DFT results

At the ωB97M-V/SMD//B3LYP-D4 with no outer waters level, aqueous [Pd(C2H4NO2)(OH)(H2O)] (square planar, singlet, ligand bound by 1 amine N and 1 carboxyl O; ligand, in any protonation state: glycinate) shows an intrinsic atomic orbital charge on Pd of 0.93 e, an intrinsic atomic orbital charge on the glycinate ligand of -0.45 e, an intrinsic atomic orbital charge on the water ligand of 0.16 e, an intrinsic atomic orbital charge on the hydroxide ligand of -0.64 e and an intrinsic atomic orbital charge on the most positive H of 0.443 e.